tetragonal Ba4SnS5 (No. 87) by ωB97X (remark: doubtful) -> R(589 nm) 10.77 %, extinction coefficient κ (λ = 589 nm) 0.000
Mg2Cd3Se2Te3 (Imm2), (100) surface, 6.7 Å film by r2SCAN+rVV10 (remark: doubtful: it includes the strain energy of another functional's geometry) -> surface energy per unit area 0.5 J m-2
Cs4RuO4, slab model of the (010) surface, about 13 Å thick (on the ordered crystal's own axes), with S for the outermost O by HSE06 (remark: doubtful) -> electron affinity χ 2.1 eV
orthorhombic CaPtAl (No. 57), (010) slab, 3.8 Å film by PBEsol -> surface energy per unit area 1.4 J m-2
Zr4TiN5 (R-3m) by MVS -> electronic DOS in a window of about ±0.4 eV centered on the Fermi energy 0.344 states/eV per atom
Nb2WMoC4 (P3m1), (11-20) surface, 4.4 Å film by r2SCAN -> electronic DOS in a window of about ±0.2 eV centered on the Fermi energy 0.559 states/eV per atom
monoclinic Ga6Al2P5As3 (No. 6) by HSE06 -> calculated width of the largest electronic gap close to EF 1.874 eV, calculated ε(lowest unoccupied) − ε(highest occupied) 1.874 eV
cubic MgScNiCu (No. 216) by PET-OMat-S (machine-learned potential) -> enthalpy of formation -0.3 eV per atom